Calculated properties

crystal	symmetry	system	theory	remark	result
model 2 of the amorphous HfO2/amorphous SiO2 heterostructure	-	O atom (bonded to 3 Hf at 2.06 to 2.11 Å; 5.3 Å into the amorphous HfO2 from the interface) in a stack	r2SCAN ΔSCF on HSE06 geometries	atoms' shifts narrowly missed their lab check; one small model of the interface	core-level O 1s binding-energy shift (relative to the mean line inside the amorphous HfO2) 0.02 eV
low-density non-crystalline InGaZnO4 (mass density 4.75 g/cm³)	-	O atom (neighbours Ga at 1.86 Å (which has 4 O), Zn at 1.99 Å (4 O), In at 2.13 Å (5 O); 1.7 Å from the defect) at an O vacancy (charge +2; the missing O was bonded to 1 In, 1 Ga and 1 Zn; nearest metals Zn at 2.0 Å, In at 2.3 Å, Ga at 2.9 Å, Zn at 3.2 Å and Ga at 3.3 Å)	r2SCAN ΔSCF	not checked against measurements; a learned potential made the glass; without the cell's charged background, about 0.2 eV higher per unit of positive charge	core-level O 1s binding-energy shift (relative to its element's mean in the defect-free film) 0.47 eV
indium zinc oxide (amorphous, 1 In per 1 Zn)	-	O atom (neighbours In at 2.09 Å (which has 6 O), In at 2.14 Å (6 O), In at 2.23 Å (5 O); 2.82 Å from the defect) at interstitial H (charge -1; as H on metal; nearest metals Zn at 1.7 Å, In at 1.9 Å, Zn at 2.5 Å, Zn at 3.2 Å and In at 3.3 Å)	HSE06 ΔSCF on r2SCAN geometries	not checked against measurements; a learned potential made the glass; usually not the lowest form at this charge; without the cell's charged background, about 0.2 eV higher per unit of positive charge	core-level O 1s binding-energy shift (relative to its element's mean in the defect-free film) -0.81 eV
Si(111), with one H on each top Si atom	-	O atom (in C2H5O2; bonded to C, and to Si of the surface) of reacted acetic acid (turned into C2H5O2 (with H from the slab, on Si)), coverage 0.87 per nm²	PBEsol ΔSCF on r2SCAN+rVV10 geometries	not checked against measurements; other products may be lower	core-level O 1s binding-energy shift (relative to O bonded to C in gaseous AcOH) -1.80 eV
SiO2 on the polar faces of 4H-SiC	-	O atom (bonded to 1 H at 1.03 Å and 2 Si at 1.74 to 1.82 Å; 2.8 Å from the defect's centre; 1.0 Å into the amorphous SiO2 from the interface at the Si face (0001) of 4H-SiC) at interstitial H (charge +1; 3.8 Å into the amorphous SiO2 from the interface at the Si face (0001) of 4H-SiC) in a stack	HSE06 ΔSCF	atoms' shifts narrowly missed their lab check; one small model of the interface; a bond of the stack has broken	core-level O 1s binding-energy shift (relative to the same atom without the defect) 2.58 eV
amorphous InGaZnO_x (In/Ga/Zn molar ratio 1/3/2)	-	O atom (of a hydroxyl; neighbours Ga at 1.91 Å (which has 5 O), Zn at 2.38 Å (5 O), In at 2.44 Å (4 O); H at 0.988 Å; 0.99 Å from the defect) at interstitial H (charge -1; as a hydroxyl; nearest metals Ga at 2.4 Å, Ga at 2.5 Å, Zn at 2.6 Å, Zn at 2.7 Å and In at 2.8 Å)	r2SCAN ΔSCF	a learned potential made the glass; metals trap two of the electrons, and in HSE06 such forms are almost never as stable as charge +1; without the cell's charged background, about 0.2 eV higher per unit of positive charge	core-level O 1s binding-energy shift (relative to its element's mean in the defect-free film) -0.20 eV
silanol-terminated SiO2 (α-cristobalite, (101) face) with 4.9 single ≡Si–OH sites per nm²	-	O atom (in C8H12HfNO2; bonded to C and Hf; accepting an H bond from O; one of 2 alike) of the adsorbed product of the step O-Hf(C5H5)(NMe2)2* + HCOOH → O-Hf(C5H5)(NMe2)(O2CH)* + HNMe2 (earlier: HfCp(NMe2)3 binds at O-H and loses NMe2 as HNMe2), surface coverage 0.61 nm⁻²	r2SCAN ΔSCF on r2SCAN+rVV10 geometries	not checked against measurements; the product may have lower forms	core-level O 1s binding-energy shift (relative to O bonded to C in gaseous HCOOH) -0.86 eV; initial-state part of the O 1s shift (relative to O bonded to C in gaseous HCOOH) 0.74 eV; final-state (screening) part of the O 1s shift (relative to O bonded to C in gaseous HCOOH) -1.60 eV
β-Ga2O3	#12	complex formed by the O vacancy and an In atom occupying a Ga lattice site, charge 0, on the O site with 3 Ga at 1.84 to 1.94 Å and the Ga site with 4 O at 1.84 to 1.87 Å, atom: O with 2 Ga at 1.90 to 1.91 Å and 1 In at 2.08 Å, 2.1 Å from the defect	PBEsol ΔSCF on r2SCAN geometries	such values missed their lab check	core-level O 1s binding-energy shift (relative to the same site in the perfect crystal) -0.66 eV; core-level O 1s binding-energy shift (relative to the mean over O's sites in the perfect crystal) -0.88 eV
HfO2-on-SiO2 dielectric stack on the (001) surface of silicon	-	O atom (bonded to 2 Si at 1.64 to 1.67 Å with an angle of 141°; 3.4 Å from the defect's centre; 1.0 Å into the amorphous SiO2 from the Si/SiO2 interface at the channel's upper face) at a Si dangling bond (backed by three Si) (charge 0; spin moment 1 μB; 0.6 Å into the Si from the Si/SiO2 interface at the channel's upper face) in a stack	r2SCAN ΔSCF on HSE06 geometries	atoms' shifts narrowly missed their lab check; one small model of the interface; the mean of any spin-split line	core-level O 1s binding-energy shift (relative to the mean line inside the amorphous SiO2 on the channel's upper face without the defect) -0.68 eV
polar-oriented GaN with SiO2 overlayers	-	O atom (bonded to 2 Si at 1.64 to 1.65 Å with an angle of 142°; 6.2 Å into the amorphous SiO2 from the interface at the Ga face (0001) of GaN) in a stack	PBEsol ΔSCF on HSE06 geometries	atoms' shifts narrowly missed their lab check; one small model of the interface	core-level O 1s binding-energy shift (relative to the mean line inside the amorphous SiO2) 0.13 eV; initial-state part of the O 1s shift (relative to the mean line inside the amorphous SiO2) 0.27 eV; final-state (screening) part of the O 1s shift (relative to the mean line inside the amorphous SiO2) -0.14 eV
amorphous InGaZnO_x (In/Ga/Zn molar ratio 2/1/1)	-	random atom, free of defects	HSE06 ΔSCF on r2SCAN geometries	not checked against measurements; a learned potential made the glass	core-level O 1s binding-energy shift (relative to its element's mean in the defect-free film, mean over the 6 sites where it's bonded to 3 In) -0.39 eV; core-level O 1s binding-energy shift (relative to its element's mean in the defect-free film, mean over the 5 sites where it's bonded to 3 In and 1 Ga) 0.24 eV; core-level O 1s binding-energy shift (relative to its element's mean in the defect-free film, mean over the 7 sites where it's bonded to 3 In and 1 Zn) 0.02 eV; core-level O 1s binding-energy shift (relative to its element's mean in the defect-free film, mean over the 6 sites where it's bonded to 4 In) -0.20 eV; core-level O 1s binding-energy shift (relative to its element's mean in the defect-free film, mean over the 6 sites where it's bonded to 1 In and 2 Ga) 0.28 eV; core-level O 1s binding-energy shift (relative to its element's mean in the defect-free film, mean over the 4 sites where it's bonded to 1 In, 1 Ga and 1 Zn) -0.04 eV
monoclinic HfO2	-	complex formed by an interstitial N atom and a Sn atom occupying a Hf lattice site, charge -1, on the O site with 3 Hf at 2.04 to 2.14 Å, atom: O with 2 Hf at 2.01 to 2.06 Å and 1 Sn at 2.19 Å, 2.2 Å from the defect	r2SCAN ΔSCF	such values missed their lab check	core-level O 1s binding-energy shift (relative to the same site in the perfect crystal) -0.39 eV; core-level O 1s binding-energy shift (relative to the mean over O's sites in the perfect crystal) -0.63 eV; initial-state part of the O 1s shift (relative to the same site in the perfect crystal) -0.30 eV; final-state (screening) part of the O 1s shift (relative to the same site in the perfect crystal) -0.09 eV